Formula & Space group & Functional & Result & observed \\
\hline
Ra2La2Mn4O11 & Cmmm & r2SCAN+U & largest spin moment within a sphere 3.32 μB & - \\
CaAg$_{3}$F$_{6}$ & Cmmm & r²SCAN & largest spin moment within a sphere 0.45 μB & - \\
Cr$_{3}$(PO$_{4}$)$_{2}$ & P$\bar{1}$ & r2SCAN+U & largest spin moment within a sphere 3.10 μB & - \\
Ta$_{7}$Cr & R$\bar{3}$m & r²SCAN & largest spin moment within a sphere 2.65 μB & - \\
Mn$_{2}$Zn$_{6}$Ga & Fmmm & r²SCAN & largest spin moment within a sphere 3.57 μB & - \\
SrCrN$_{2}$ & Cmce & r²SCAN & largest spin moment within a sphere 1.08 μB; best other order less best altermagnet -167 meV per magnetic atom & - \\
Ca$_{2}$Ir$_{3}$ & Immm & r²SCAN & largest spin moment within a sphere 0.55 μB & - \\
Ni$_{2}$HfSe$_{3}$ & P2$_{1}$/m & r2SCAN+rVV10 & largest spin moment within a sphere 0.82 μB & - \\
Yb$_{4}$Bi$_{3}$O$_{12}$ & P1 & r²SCAN & largest spin moment within a sphere 0.92 μB & - \\
MgZr$_{2}$Co$_{2}$ & Immm & r²SCAN & largest spin moment within a sphere 0.97 μB & - \\
Co$_{2}$CuAl$_{3}$ & P4/mmm & r²SCAN & largest spin moment within a sphere 0.71 μB & - \\
filled skutterudite LaFe$_{4}$Sb$_{12}$ & - & r²SCAN & largest spin moment within a sphere 1.13 μB; best other order less best altermagnet -15 meV per magnetic atom & - \\
Rb2VAs2 & Ibam & r2SCAN+rVV10 & largest spin moment within a sphere 1.34 μB & - \\
Fe$_{2}$Ru$_{2}$Ir$_{5}$ & C2/m & r²SCAN & largest spin moment within a sphere 3.02 μB & - \\
beta-MnS & - & r²SCAN & largest spin moment within a sphere 4.12 μB & ordered moment 5 μB (β, for Mn, 4.7 K) \\
FePt$_{2}$Al$_{4}$ & R$\bar{3}$m & r²SCAN & largest spin moment within a sphere 2.25 μB & - \\